r²SCAN with HSE06 band edges + a polaron self-interaction correction predicts that Na at an interstitial site in monoclinic zirconium(IV) oxide (remark: a lower state may be missing; the host's gap may be too narrow) has a transition level above valence band (+1/0) of 4.69 eV and a transition level below conduction band (+1/0) of 0.51 eV.
HSE06-D3(BJ)//r²SCAN+rVV10 gives the reaction Al* + F* + HNMe2(g) → Al(NMe2)* + HF(g) at a top Al atom (originally bonded to 4 F and 2 O) on AlOF in the amorphous phase (1.39 nm² supercell with the surface rebuilt) (remark: not checked against measurements; one site of one small amorphous model) a reaction energy of the ligand's uptake of 0.66 eV.
r²SCAN on HSE06 geometries gives Co at an interstitial site in monoclinic hafnium(IV) oxide (P2_1/c) (charge +2, spin 1/2, about Ci symmetry, nucleus: O with 4 Hf at 2.17 to 2.23 Å, 3.1 Å from the atom with the most spin, mean of 2 alike) a quadrupole coupling eQVzz/h of ¹⁷O of -0.59 MHz and a net spin on the atom (in its Voronoi cell) of 0.001 electrons.
LC-ωPBE-D3(BJ)/SMD//B3LYP-D4 with no outer waters gives the aqueous conversion of [Ge(H2SiO4)(OH)4]²⁻ (trigonal bipyramidal, singlet, ligand bound by 1 O, protonated at O ×2) to [GeO(H2SiO4)(OH)2]²⁻ (tetrahedral, singlet, ligand bound by 1 O, protonated at O ×2) (balanced by liquid water; ligand, in any protonation state: silicate) (remark: not checked against measurements) a standard Gibbs energy change at 25 °C of 5.1 kJ/mol.
HSE06 (partly with r²SCAN force constants) + T-matrix and Boltzmann transport gives a substitutional Ti impurity at the Ga site in gallium mononitride (q = +1, w/o free-carrier scattering, directional avg.) (remark: the same calculation in r2SCAN missed its lab check on dopants that give free carriers; the defect's scattering is probably a little low; from a small supercell, whose images affect the defect strongly) a threshold defect concentration (lowering the lattice thermal conductivity at 300 K by 10%) of 3e+19 cm⁻³ and a threshold defect concentration (lowering the lattice thermal conductivity at 300 K by 50%) of 5.2e+20 cm⁻³.
r²SCAN + harmonic transition-state theory predicts that V_O near the amorphous-Al2O3/ZnO(11-20) interface (5.5 Å into the ZnO from interface 1, total charge +1, reaction: H in the O vacancy → the vacancy + H on a nearby anion) (remark: one path at one site in one model; the products have a lower arrangement; only H's modes are counted; no tunnelling; not checked against measurements) has a kinetic isotope effect on the reverse rate, hydrogen over deuterium (at 125 °C) of 4.4 and a kinetic isotope effect on the reverse rate, hydrogen over deuterium (at 400 °C) of 2.6.
RPBE on rescaled rev-vdW-DF2 geometries predicts that Si-terminated hexagonal MoSi2(10-11) with one Mo atom 2.4 Å below the surface replaced by Cl (relaxed Cl position: off-site) (remark: the same calculation in rev-vdW-DF2 missed its lab check on pure metals; metastable, as a structure with a displaced host atom lies over 1 eV lower) has a substitution energy (Cl taken from gaseous HCl minus ½ H2, Mo returned to solid Mo) of 6.08 eV.
RPBE//r²SCAN+rVV10 predicts that the reaction PH3(g) → PH2* + H* (dissociative adsorption; PH2 goes to the Ga atom and H to the As atom) at two bonded surface atoms (bare Ga and bare As) on bare GaAs(110) (cell cross-section 1.35 nm² parallel to the surface) (remark: r2SCAN+rVV10 missed its lab check on barriers) has an activation barrier (from the adsorbed state) of 1.34 eV, a transition-state energy (relative to the separated reactants) of 1.16 eV and a reverse barrier of 1.12 eV.
optB88-vdW//r²SCAN+rVV10 predicts that the reaction N-H* + MoO2Cl2 → N-MoO2Cl* + HCl at a full inhibitor layer of butyltrihydroxysilane (bound by Si(nBu)(OH)3 + NH2* → SiC4H11O3* + NH3; 3.4 per nm²) on a-Si3N4 surface bearing 4.3 NH2 groups and 4.3 NH groups per nm² (cell footprint 1.16 nm²) (remark: not checked against measurements; an unconfirmed saddle; its edge-sharing tetrahedra may be unusually reactive; one patch of a glass that a learned potential made; the slab has a lower form) has a transition-state energy (relative to the separated reactants) of 1.68 eV and an activation barrier (from the adsorbed state) of 2.27 eV.
HSE06+D3(BJ)//r²SCAN+rVV10 gives In_4/hydroxylated α-Al2O3(0001) with 15.3 μ-OH per nm² (most stable structure located, not reacted with the substrate) (remark: the same calculation in r2SCAN+rVV10 missed its lab check) a binding energy per atom against isolated adatoms (positive if bound) of 0.63 eV, a binding energy per atom against free atoms (positive if bound) of 1.73 eV and an energy to split into adsorbed clusters of 2 and 2 atoms of 1.44 eV.
ωB97M-V/C-PCM//B3LYP-D4 with no outer waters and a literature proton hydration energy predicts that aqueous dissociation ([Fe(NH3)(H2O)5]^2+ = [Fe(NH3)(OH)(H2O)3]^+ + H2O + H^+) (remark: the same calculation in ωB97M-V/SMD missed its lab check) has a pKa at 25 °C of 7.4.
rev-vdW-DF2 gives the loss of one H atom from adsorbed CCHCHC to the Co(0001) surface, leaving CCHCC* and H* a C-H distance in the transition state (breaking bond) of 1.40 Å, a magnitude of the transition state's imaginary frequency (rigid slab) of 798 cm-1, a net Bader charge on the adsorbate in the transition state of -1.21 e and a zero-point correction to the forward barrier of -0.16 eV.
LAK on r²SCAN geometries predicts that a Ga atom (neighbours O at 1.82, 1.82 and 1.90 Å; H at 1.98 Å; nearest metal Ga at 2.73 Å; 1.61 Å from the defect) at an O vacancy holding one H (charge 0; as H on metal; the missing O was bonded to 3 Ga and 1 Zn; nearest metals Ga at 1.6 Å, Ga at 1.9 Å, Ga at 2.3 Å, Zn at 2.7 Å and Ga at 3.4 Å) in amorphous Ga-Zn oxide (Ga:Zn = 5:1) (remark: a learned potential made the glass; this form is never the stable one in HSE06) has a net s spin on the atom (in its PAW sphere) of 0.025 electrons, a net p spin on the atom (in its PAW sphere) of 0.043 electrons and a net d spin on the atom (in its PAW sphere) of 0.018 electrons.
r2SCAN predicts that C at the asymmetric 52.2° grain boundary (3 -4 0)/(2 -11 10) (Σ75) in fcc Rh (minimum-energy arrangement found, solute density 3.69 atoms nm⁻²) (remark: not checked against measurements) has a segregation energy from its most stable site in bulk Rh (negative if bound) (mean per solute atom) of -0.74 eV.
RPBE + Boltzmann transport with electron-phonon scattering gives full-Heusler Ni2ZrSn (remark: the same calculation in r2SCAN missed its lab check) a phonon-limited resistivity at 295 K of 57.3 μΩ cm and an electron mean free path at 295 K, as ρλ over the phonon-limited resistivity of 2.42 nm.
r2SCAN gives an ordered alloy with Sc on 1 of 8 Al sites in aluminium nitride (P6_3mc) (wurtzite-type, uncharged Al7ScN8 cell in space group P3m1, under pure shear stress along [-12-10] on (10-10), remaining stresses relaxed) (remark: on a coarse k-mesh that may miss the band edges) a band gap (from the highest filled to the lowest empty level, so zero if the guest adds carriers, at r2SCAN's highest stress) of 4.11 eV.